First-principles data

- pair of neutral Al and Sr atoms in vacuum, lowest electronic state found, spin-unrestricted: scalar-relativistic r²SCAN total spin squared ⟨S²⟩ at an interatomic distance of 0.2 Å 0.75, total spin squared ⟨S²⟩ at an interatomic distance of 0.25 Å 0.75, total spin squared ⟨S²⟩ at an interatomic distance of 0.3 Å 3.76, total spin squared ⟨S²⟩ at an interatomic distance of 0.35 Å 3.76, total spin squared ⟨S²⟩ at an interatomic distance of 0.4 Å 0.75, total spin squared ⟨S²⟩ at an interatomic distance of 0.45 Å 0.75
- an isolated pair of neutral Sc and Sr atoms, lowest electronic state found, spin-unrestricted: scalar-relativistic r²SCAN total spin squared ⟨S²⟩ at an interatomic distance of 0.25 Å 3.77, total spin squared ⟨S²⟩ at an interatomic distance of 0.3 Å 3.77, total spin squared ⟨S²⟩ at an interatomic distance of 0.35 Å 1.08, total spin squared ⟨S²⟩ at an interatomic distance of 0.4 Å 0.78, total spin squared ⟨S²⟩ at an interatomic distance of 0.45 Å 0.78, total spin squared ⟨S²⟩ at an interatomic distance of 0.5 Å 0.77
- pair of neutral C and F atoms in vacuum, lowest electronic state found, spin-unrestricted: scalar-relativistic r²SCAN total spin squared ⟨S²⟩ at an interatomic distance of 0.6 Å 0.75, total spin squared ⟨S²⟩ at an interatomic distance of 0.7 Å 0.75, total spin squared ⟨S²⟩ at an interatomic distance of 0.8 Å 0.75, total spin squared ⟨S²⟩ at an interatomic distance of 0.9 Å 0.75, total spin squared ⟨S²⟩ at an interatomic distance of 1 Å 0.75, total spin squared ⟨S²⟩ at an interatomic distance of 1.1 Å 0.76
- pair of neutral He and Tc atoms in vacuum, lowest electronic state found, spin-unrestricted: scalar-relativistic r²SCAN total spin squared ⟨S²⟩ at an interatomic distance of 0.3 Å 3.75, total spin squared ⟨S²⟩ at an interatomic distance of 0.35 Å 3.75, total spin squared ⟨S²⟩ at an interatomic distance of 0.4 Å 3.75, total spin squared ⟨S²⟩ at an interatomic distance of 0.45 Å 3.75, total spin squared ⟨S²⟩ at an interatomic distance of 0.5 Å 3.75, total spin squared ⟨S²⟩ at an interatomic distance of 0.6 Å 3.76
- pair of neutral Mg and Hg atoms in vacuum, lowest electronic state found, spin-unrestricted: scalar-relativistic r²SCAN total spin squared ⟨S²⟩ at an interatomic distance of 1.2 Å 2.01, total spin squared ⟨S²⟩ at an interatomic distance of 1.3 Å 2.01, total spin squared ⟨S²⟩ at an interatomic distance of 1.4 Å 2.01, total spin squared ⟨S²⟩ at an interatomic distance of 1.5 Å 2.01, total spin squared ⟨S²⟩ at an interatomic distance of 1.6 Å 0.00, total spin squared ⟨S²⟩ at an interatomic distance of 1.8 Å 0.00
- pair of neutral K and Rb atoms in vacuum, lowest electronic state found, spin-unrestricted: scalar-relativistic r²SCAN total spin squared ⟨S²⟩ at an interatomic distance of 0.25 Å 0.00, total spin squared ⟨S²⟩ at an interatomic distance of 0.3 Å 0.00, total spin squared ⟨S²⟩ at an interatomic distance of 0.35 Å 0.00, total spin squared ⟨S²⟩ at an interatomic distance of 0.4 Å 2.00, total spin squared ⟨S²⟩ at an interatomic distance of 0.45 Å 0.00, total spin squared ⟨S²⟩ at an interatomic distance of 0.5 Å 0.00
- an isolated pair of neutral Te and Os atoms, lowest electronic state found, spin-unrestricted: scalar-relativistic r²SCAN total spin squared ⟨S²⟩ at an interatomic distance of 1.5 Å 0.00, total spin squared ⟨S²⟩ at an interatomic distance of 1.6 Å 0.00, total spin squared ⟨S²⟩ at an interatomic distance of 1.8 Å 2.02, total spin squared ⟨S²⟩ at an interatomic distance of 2 Å 2.04, total spin squared ⟨S²⟩ at an interatomic distance of 2.2 Å 6.04
- pair of neutral Cu and Ge atoms in vacuum, lowest electronic state found, spin-unrestricted: scalar-relativistic r²SCAN total spin squared ⟨S²⟩ at an interatomic distance of 0.25 Å 0.75, total spin squared ⟨S²⟩ at an interatomic distance of 0.3 Å 0.75, total spin squared ⟨S²⟩ at an interatomic distance of 0.35 Å 3.75, total spin squared ⟨S²⟩ at an interatomic distance of 0.4 Å 3.75, total spin squared ⟨S²⟩ at an interatomic distance of 0.45 Å 0.75, total spin squared ⟨S²⟩ at an interatomic distance of 0.5 Å 3.75
- pair of neutral O and Cd atoms in vacuum, lowest electronic state found, spin-unrestricted: scalar-relativistic r²SCAN total spin squared ⟨S²⟩ at an interatomic distance of 1.8 Å 0.00, total spin squared ⟨S²⟩ at an interatomic distance of 2 Å 2.01
- pair of neutral Be and Ar atoms in vacuum, lowest electronic state found, spin-unrestricted: scalar-relativistic r²SCAN total spin squared ⟨S²⟩ at an interatomic distance of 3.5 Å 0.00
- an isolated pair of neutral Te and Xe atoms, lowest electronic state found, spin-unrestricted: scalar-relativistic r²SCAN total spin squared ⟨S²⟩ at an interatomic distance of 2.4 Å 0.00, total spin squared ⟨S²⟩ at an interatomic distance of 2.6 Å 0.00, total spin squared ⟨S²⟩ at an interatomic distance of 2.8 Å 0.00, total spin squared ⟨S²⟩ at an interatomic distance of 3 Å 2.01, total spin squared ⟨S²⟩ at an interatomic distance of 3.25 Å 2.01, total spin squared ⟨S²⟩ at an interatomic distance of 3.5 Å 2.01
- pair of neutral Ar and Hf atoms in vacuum, lowest electronic state found, spin-unrestricted: scalar-relativistic r²SCAN total spin squared ⟨S²⟩ at an interatomic distance of 2.2 Å 2.21, total spin squared ⟨S²⟩ at an interatomic distance of 2.4 Å 2.21, total spin squared ⟨S²⟩ at an interatomic distance of 2.6 Å 2.10, total spin squared ⟨S²⟩ at an interatomic distance of 2.8 Å 2.11, total spin squared ⟨S²⟩ at an interatomic distance of 3 Å 2.12, total spin squared ⟨S²⟩ at an interatomic distance of 3.25 Å 2.12
- pair of neutral Na and Br atoms in vacuum, lowest electronic state found, spin-unrestricted: scalar-relativistic r²SCAN total spin squared ⟨S²⟩ at an interatomic distance of 1.1 Å 0.00, total spin squared ⟨S²⟩ at an interatomic distance of 1.2 Å 0.00, total spin squared ⟨S²⟩ at an interatomic distance of 1.3 Å 0.00, total spin squared ⟨S²⟩ at an interatomic distance of 1.4 Å 0.00, total spin squared ⟨S²⟩ at an interatomic distance of 1.5 Å 0.00, total spin squared ⟨S²⟩ at an interatomic distance of 1.6 Å 0.00
- an isolated pair of neutral Ge and Bi atoms, lowest electronic state found, spin-unrestricted: scalar-relativistic r²SCAN total spin squared ⟨S²⟩ at an interatomic distance of 1.4 Å 0.76, total spin squared ⟨S²⟩ at an interatomic distance of 1.5 Å 0.76, total spin squared ⟨S²⟩ at an interatomic distance of 1.6 Å 0.76, total spin squared ⟨S²⟩ at an interatomic distance of 1.8 Å 0.76, total spin squared ⟨S²⟩ at an interatomic distance of 2 Å 0.76, total spin squared ⟨S²⟩ at an interatomic distance of 2.2 Å 0.76
- pair of neutral Zn and Nb atoms in vacuum, lowest electronic state found, spin-unrestricted: scalar-relativistic r²SCAN total spin squared ⟨S²⟩ at an interatomic distance of 2.2 Å 8.79, total spin squared ⟨S²⟩ at an interatomic distance of 2.4 Å 8.77, total spin squared ⟨S²⟩ at an interatomic distance of 2.6 Å 8.76
- pair of neutral Nb and In atoms in vacuum, lowest electronic state found, spin-unrestricted: scalar-relativistic r²SCAN total spin squared ⟨S²⟩ at an interatomic distance of 0.8 Å 2.02, total spin squared ⟨S²⟩ at an interatomic distance of 0.9 Å 2.02, total spin squared ⟨S²⟩ at an interatomic distance of 1 Å 2.02, total spin squared ⟨S²⟩ at an interatomic distance of 1.1 Å 2.02, total spin squared ⟨S²⟩ at an interatomic distance of 1.2 Å 2.06, total spin squared ⟨S²⟩ at an interatomic distance of 1.3 Å 2.08
- an isolated pair of neutral K and Ru atoms, lowest electronic state found, spin-unrestricted: scalar-relativistic r²SCAN total spin squared ⟨S²⟩ at an interatomic distance of 2 Å 1.06, total spin squared ⟨S²⟩ at an interatomic distance of 2.2 Å 3.75, total spin squared ⟨S²⟩ at an interatomic distance of 2.4 Å 3.82, total spin squared ⟨S²⟩ at an interatomic distance of 2.6 Å 3.82
- pair of neutral Co and Ag atoms in vacuum, lowest electronic state found, spin-unrestricted: scalar-relativistic r²SCAN total spin squared ⟨S²⟩ at an interatomic distance of 0.3 Å 0.00, total spin squared ⟨S²⟩ at an interatomic distance of 0.35 Å 0.00, total spin squared ⟨S²⟩ at an interatomic distance of 0.4 Å 0.00, total spin squared ⟨S²⟩ at an interatomic distance of 0.45 Å 0.00, total spin squared ⟨S²⟩ at an interatomic distance of 0.5 Å 0.90, total spin squared ⟨S²⟩ at an interatomic distance of 0.6 Å 0.00
- pair of neutral He and As atoms in vacuum, lowest electronic state found, spin-unrestricted: scalar-relativistic r²SCAN total spin squared ⟨S²⟩ at an interatomic distance of 1.3 Å 0.76, total spin squared ⟨S²⟩ at an interatomic distance of 1.4 Å 0.76, total spin squared ⟨S²⟩ at an interatomic distance of 1.5 Å 0.76, total spin squared ⟨S²⟩ at an interatomic distance of 1.6 Å 0.76, total spin squared ⟨S²⟩ at an interatomic distance of 1.8 Å 3.75, total spin squared ⟨S²⟩ at an interatomic distance of 2 Å 3.75
- pair of neutral Si and Re atoms in vacuum, lowest electronic state found, spin-unrestricted: scalar-relativistic r²SCAN total spin squared ⟨S²⟩ at an interatomic distance of 2 Å 3.87
- pair of neutral Ca and Cr atoms in vacuum, lowest electronic state found, spin-unrestricted: scalar-relativistic r²SCAN total spin squared ⟨S²⟩ at an interatomic distance of 1.1 Å 1.00, total spin squared ⟨S²⟩ at an interatomic distance of 1.2 Å 1.00, total spin squared ⟨S²⟩ at an interatomic distance of 1.3 Å 1.00, total spin squared ⟨S²⟩ at an interatomic distance of 1.4 Å 1.00, total spin squared ⟨S²⟩ at an interatomic distance of 1.5 Å 1.00, total spin squared ⟨S²⟩ at an interatomic distance of 1.6 Å 6.08
- pair of neutral P and Sn atoms in vacuum, lowest electronic state found, spin-unrestricted: scalar-relativistic r²SCAN total spin squared ⟨S²⟩ at an interatomic distance of 0.25 Å 0.75, total spin squared ⟨S²⟩ at an interatomic distance of 0.3 Å 0.75, total spin squared ⟨S²⟩ at an interatomic distance of 0.35 Å 0.75, total spin squared ⟨S²⟩ at an interatomic distance of 0.4 Å 3.76, total spin squared ⟨S²⟩ at an interatomic distance of 0.45 Å 0.76, total spin squared ⟨S²⟩ at an interatomic distance of 0.5 Å 0.76
- pair of neutral Si and Ni atoms in vacuum, lowest electronic state found, spin-unrestricted: scalar-relativistic r²SCAN total spin squared ⟨S²⟩ at an interatomic distance of 0.2 Å 0.00, total spin squared ⟨S²⟩ at an interatomic distance of 0.25 Å 2.01, total spin squared ⟨S²⟩ at an interatomic distance of 0.3 Å 2.01, total spin squared ⟨S²⟩ at an interatomic distance of 0.35 Å 2.01, total spin squared ⟨S²⟩ at an interatomic distance of 0.4 Å 2.00, total spin squared ⟨S²⟩ at an interatomic distance of 0.45 Å 2.01
- an isolated pair of neutral V and Ta atoms, lowest electronic state found, spin-unrestricted: scalar-relativistic r²SCAN total spin squared ⟨S²⟩ at an interatomic distance of 0.3 Å 2.02, total spin squared ⟨S²⟩ at an interatomic distance of 0.35 Å 2.02, total spin squared ⟨S²⟩ at an interatomic distance of 0.4 Å 0.00, total spin squared ⟨S²⟩ at an interatomic distance of 0.45 Å 0.00, total spin squared ⟨S²⟩ at an interatomic distance of 0.5 Å 0.00, total spin squared ⟨S²⟩ at an interatomic distance of 0.6 Å 0.00
- pair of neutral Zn and Ag atoms in vacuum, lowest electronic state found, spin-unrestricted: scalar-relativistic r²SCAN total spin squared ⟨S²⟩ at an interatomic distance of 0.3 Å 0.75, total spin squared ⟨S²⟩ at an interatomic distance of 0.35 Å 0.75, total spin squared ⟨S²⟩ at an interatomic distance of 0.4 Å 0.75, total spin squared ⟨S²⟩ at an interatomic distance of 0.45 Å 0.77, total spin squared ⟨S²⟩ at an interatomic distance of 0.5 Å 3.76, total spin squared ⟨S²⟩ at an interatomic distance of 0.6 Å 0.76
- pair of neutral Mn and Te atoms in vacuum, lowest electronic state found, spin-unrestricted: scalar-relativistic r²SCAN total spin squared ⟨S²⟩ at an interatomic distance of 0.7 Å 3.76, total spin squared ⟨S²⟩ at an interatomic distance of 0.8 Å 0.76, total spin squared ⟨S²⟩ at an interatomic distance of 0.9 Å 0.75, total spin squared ⟨S²⟩ at an interatomic distance of 1 Å 3.76, total spin squared ⟨S²⟩ at an interatomic distance of 1.1 Å 3.76, total spin squared ⟨S²⟩ at an interatomic distance of 1.2 Å 3.77
- pair of neutral Al and Si atoms in vacuum, lowest electronic state found, spin-unrestricted: scalar-relativistic r²SCAN total spin squared ⟨S²⟩ at an interatomic distance of 0.4 Å 1.48, total spin squared ⟨S²⟩ at an interatomic distance of 0.45 Å 0.76, total spin squared ⟨S²⟩ at an interatomic distance of 0.5 Å 0.76, total spin squared ⟨S²⟩ at an interatomic distance of 0.6 Å 0.76, total spin squared ⟨S²⟩ at an interatomic distance of 0.7 Å 0.76, total spin squared ⟨S²⟩ at an interatomic distance of 0.8 Å 0.76
- pair of neutral B and Bi atoms in vacuum, lowest electronic state found, spin-unrestricted: scalar-relativistic r²SCAN total spin squared ⟨S²⟩ at an interatomic distance of 0.2 Å 0.26, total spin squared ⟨S²⟩ at an interatomic distance of 0.25 Å 0.19, total spin squared ⟨S²⟩ at an interatomic distance of 0.3 Å 0.00, total spin squared ⟨S²⟩ at an interatomic distance of 0.35 Å 0.00, total spin squared ⟨S²⟩ at an interatomic distance of 0.4 Å 0.00, total spin squared ⟨S²⟩ at an interatomic distance of 0.45 Å 0.00
- pair of neutral In and Te atoms in vacuum, lowest electronic state found, spin-unrestricted: scalar-relativistic r²SCAN total spin squared ⟨S²⟩ at an interatomic distance of 2.4 Å 0.76
- pair of neutral B and Ag atoms in vacuum, lowest electronic state found, spin-unrestricted: scalar-relativistic r²SCAN total spin squared ⟨S²⟩ at an interatomic distance of 0.125 Å 2.01, total spin squared ⟨S²⟩ at an interatomic distance of 0.15 Å 2.01, total spin squared ⟨S²⟩ at an interatomic distance of 0.2 Å 2.02, total spin squared ⟨S²⟩ at an interatomic distance of 0.25 Å 2.01, total spin squared ⟨S²⟩ at an interatomic distance of 0.3 Å 2.03, total spin squared ⟨S²⟩ at an interatomic distance of 0.35 Å 2.04
- pair of neutral Fe and I atoms in vacuum, lowest electronic state found, spin-unrestricted: scalar-relativistic r²SCAN total spin squared ⟨S²⟩ at an interatomic distance of 0.3 Å 0.76, total spin squared ⟨S²⟩ at an interatomic distance of 0.35 Å 8.76, total spin squared ⟨S²⟩ at an interatomic distance of 0.4 Å 0.76, total spin squared ⟨S²⟩ at an interatomic distance of 0.45 Å 0.76, total spin squared ⟨S²⟩ at an interatomic distance of 0.5 Å 0.76, total spin squared ⟨S²⟩ at an interatomic distance of 0.6 Å 0.76
- pair of neutral S and Os atoms in vacuum, lowest electronic state found, spin-unrestricted: scalar-relativistic r²SCAN total spin squared ⟨S²⟩ at an interatomic distance of 0.7 Å 2.01, total spin squared ⟨S²⟩ at an interatomic distance of 0.8 Å 2.01, total spin squared ⟨S²⟩ at an interatomic distance of 0.9 Å 2.02, total spin squared ⟨S²⟩ at an interatomic distance of 1 Å 2.01, total spin squared ⟨S²⟩ at an interatomic distance of 1.1 Å 2.01, total spin squared ⟨S²⟩ at an interatomic distance of 1.2 Å 0.00